T-phase (P42/nmc) Hf0.5Zr0.5O2 (100) film with 8 layers of metal ions and vacuum on both sides, 3 HCl adsorbed on each side of the slab per 37 Å² cell, Hf and Zr on alternating planes, indexed to a 3.6 × 3.6 × 5.2 Å bulk cell; r²SCAN+rVV10 (remark: not checked against measurements); diagonal component of the surface stress tensor along the 5.18 Å cell edge (tension positive) -2.04 N/m; surface stress in the in-plane direction orthogonal to the 5.18 Å edge of the surface cell (positive values tensile) 1.04 N/m; shear surface stress along the 5.18 Å cell edge (absolute value) 0.04 N/m